First-principles data

According to PET-OMat-S (machine-learned potential), PbCdTe2(11-20) surface in No. 166 (9.0 Å thick) has a γ_surf of 0.11 J/m². According to revPBE, ordered Cs0.5Rb0.5I(11-20) surface in No. 166 (13.5 Å thick) has an EA of 0.96 eV. According to PBE, AuAgAl(11-20) surface in No. 160 (5.9 Å thick) has an electronic density of states near the Fermi level (within about 0.2 eV) of 0.305 states/eV per atom. According to r2SCAN, the (110) surface of Heusler TiCo2Sn in Fm-3m (8.5 Å film) (remark: doubtful) has an electronic density of states near the Fermi level (within about 0.2 eV) of 0.515 states/eV per atom, a spin polarization P close to the Fermi level of 16.19 % and a largest on-site spin moment of 1.175 Bohr magnetons. According to PBEsol, a niobium atom occupying a molybdenum lattice site (site 1 of 4) in TiMo7 in No. 65 (Nb doping level: 14.3%) has an electronic density of states near the Fermi level (within about 0.4 eV) of 0.627 states/eV per atom. At the PBE+D3(BJ) level, an ultrathin sheet of TaWSe4 in No. 59 (N = 2 layers) shows an electronic density of states near the Fermi level (within about 0.2 eV) of 0.537 states/eV per atom. At the PBEsol level, Ti4CoIrNi2Si4 in Pm (remark: doubtful: it includes the strain energy of another functional's geometry) shows a ΔH_mix relative to Ti2IrNiSi2 (P21/m) and Ti2CoNiSi2 (P21/m) of 2.283 meV per atom. In experiments on bulk ZnGeN2 (orthorhombic, Pna21), the band gap is 3.3 eV (direct). According to HSE06@PBE, orthorhombic zinc germanium dinitride(100) surface (8.2 Å thick) has a calculated bandgap of 2.37 eV.